| crystal | symmetry | system | functional | remark | net reaction energy per atom removed [eV] |
|---|---|---|---|---|---|
| amorphous HfO2 with 6.7 F/nm² | - | reaction Hf* + 4 F* + 2 Hacac(g) → Hf vacancy + HfF2(acac)2(g) + 2 HF(g) at a top Hf atom (originally bonded to 5 F and 1 O), 1.19 nm² supercell | HSE06-D3(BJ)//r²SCAN+rVV10 | r2SCAN+rVV10 missed its lab check on which materials etch; one patch of a glass that a learned potential made; the surface is metastable, as it has a lower form | 3.43 |
| amorphous Al2O3 with 7.2 F/nm² | - | reaction Al* + 3 F* + 2 Si(CH3)3(OCH3)(g) → Al vacancy + AlF(OCH3)2(g) + 2 SiF(CH3)3(g) at a top Al atom (originally bonded to 2 O and 2 F), 1.11 nm² supercell | ωB97M-V//r²SCAN+rVV10 | r2SCAN+rVV10 missed its lab check on which materials etch; one patch of a glass that a learned potential made; the surface is metastable, as it has a lower form | 3.09 |
| periodic bulk crystal of NiCl2 | R-3m | etch reaction NiCl2(s) + 2 CH3SH(g) → Ni(SCH3)2(g) + 2 HCl(g) | HSE06-D3(BJ)//r²SCAN+rVV10 | only r2SCAN+rVV10 has a lab check's verdict; another spin state is close in energy | 3.38 |
| ZrF4 (β polymorph), (100) surface | - | reaction Zr* + 4 F* + 4 SiBr4(g) → Zr vacancy + ZrBr4(g) + 4 SiFBr3(g) at a top Zr atom (originally bonded to 6 F), 1.54 nm² supercell | ωB97M-V//r²SCAN+rVV10 | r2SCAN+rVV10 missed its lab check on which materials etch | 2.20 |
| periodic bulk crystal of AlF3 | R-3c | etch reaction AlF3(s) + 2 C2H6(g) → AlF(C2H5)2(g) + 2 HF(g) | RPBE//r²SCAN+rVV10 | only r2SCAN+rVV10 has a lab check's verdict | 5.61 |
| LaF3 (0001) surface | - | reaction La* + 3 F* + 2 Si(CH3)3(OCH3)(g) → La vacancy + LaF(OCH3)2(g) + 2 SiF(CH3)3(g) at a top La atom (originally bonded to 9 F), 1.33 nm² supercell | HSE06-D3(BJ)//r²SCAN+rVV10 | r2SCAN+rVV10 missed its lab check on which materials etch | 6.08 |
| m-HfO2(-111) fluorinated to 18.3 F per nm² | - | reaction Hf* + 4 F* + 3 CH3OH(g) → Hf vacancy + HfF(OCH3)3(g) + 3 HF(g) at a top Hf atom (originally bonded to already come out onto the surface, 6.3 Å from its site, and has 6 F), 1.31 nm² cell of a rebuilt version of the surface | RPBE//r²SCAN+rVV10 | r2SCAN+rVV10 missed its lab check on which materials etch; the surface has many rebuilt forms, and lower ones may exist; the surface is metastable, as it has a lower form | 2.52 |
| bulk In2O3 | Ia-3 | etch reaction 1/2 In2O3(s) + 3 CH3OH(g) → In(OCH3)3(g) + 1.5 H2O(g) | rev-vdW-DF2//r²SCAN+rVV10 | only r2SCAN+rVV10 has a lab check's verdict | 2.35 |
| ZrF4 (β polymorph), (100) surface | - | reaction Zr* + 4 F* + TMEDA(g) → Zr vacancy + ZrF4(TMEDA)(g) (TMEDA = tetramethylethylenediamine) at a top Zr atom (originally bonded to 6 F), 1.54 nm² supercell | r²SCAN+rVV10 | not checked against measurements | 1.41 |
| fluorinated anatase TiO2(101), with 10.3 F per nm² | - | reaction Ti* + 4 F* + CH4(g) → Ti vacancy + TiF3(CH3)(g) + HF(g) at a top Ti atom (originally bonded to 4 O and 2 F), 1.16 nm² cell | ωB97M-V//r²SCAN+rVV10 | r2SCAN+rVV10 missed its lab check on which materials etch | 5.53 |
| InF3 (01-12) surface | - | reaction In* + 3 F* + 3 SiCl4(g) → In vacancy + InCl3(g) + 3 SiFCl3(g) at a top In atom (originally bonded to 6 F), 1.17 nm² supercell | rev-vdW-DF2//r²SCAN+rVV10 | r2SCAN+rVV10 missed its lab check on which materials etch | 1.10 |
| YF3(010) | - | reaction Y* + 3 F* + 2 HCl(g) → Y vacancy + YFCl2(g) + 2 HF(g) at a top Y atom (originally bonded to 8 F), 1.66 nm² cell | RPBE//r²SCAN+rVV10 | r2SCAN+rVV10 missed its lab check on which materials etch | 3.65 |
| Cu(111) with an adatom | - | reaction Cu* + HCl(g) + PEt3(g) → CuCl(PEt3)(g) + 0.5 H2(g) at the added Cu atom (originally bonded to 3 Cu), 1.37 nm² supercell | r²SCAN+rVV10 | not checked against measurements | -1.27 |
| amorphous-state HfF4 | - | reaction Hf* + 4 F* + 3 Hhfac(g) → Hf vacancy + HfF(hfac)3(g) + 3 HF(g) at a top Hf atom (originally bonded to 6 F), 1.39 nm² supercell | RPBE//r²SCAN+rVV10 | r2SCAN+rVV10 missed its lab check on which materials etch; one site of one small amorphous model | 1.53 |
| fluorinated β-Ga2O3(010), with 11.6 F per nm² | - | reaction Ga* + 3 F* + CO(g) → Ga vacancy + GaF3(CO)(g) at a top Ga atom (originally bonded to 3 F and 2 O), 1.37 nm² cell | ωB97M-V//r²SCAN+rVV10 | not checked against measurements; the surface is metastable, as it has a lower form | 4.40 |
| bare wurtzite ZnO(10-10) | - | reaction Zn* + 2 CH3OH(g) → Zn vacancy holding 2 H + Zn(OCH3)2(g) at a top Zn atom (originally bonded to 3 O), 1.34 nm² cell | ωB97M-V//r²SCAN+rVV10 | r2SCAN+rVV10 missed its lab check on which materials etch | 0.95 |